DFT results

- C15 Al₂Ca (space group Fd3̄m, no. 227), (111) top surface, current along [10-1], single crystal with fully diffuse surfaces: r2SCAN + a Boltzmann size-effect model (remark: not checked against measurements; its bulk resistivity comes from a calculation that missed its lab check) film resistivity ρ at t = 5 nm, T = 295 K 16.7 μΩ cm, film resistivity ρ at t = 10 nm, T = 295 K 13.7 μΩ cm, film resistivity ρ at t = 20 nm, T = 295 K 11.9 μΩ cm
- Ru₂Si (space group Pnma, no. 62), (101) top surface, current along [010], single crystal with fully diffuse surfaces: r2SCAN + a Boltzmann size-effect model (remark: not checked against measurements; its bulk resistivity comes from a calculation that missed its lab check) film resistivity ρ at t = 5 nm, T = 295 K 33.4 μΩ cm, film resistivity ρ at t = 10 nm, T = 295 K 29.5 μΩ cm, film resistivity ρ at t = 20 nm, T = 295 K 27.6 μΩ cm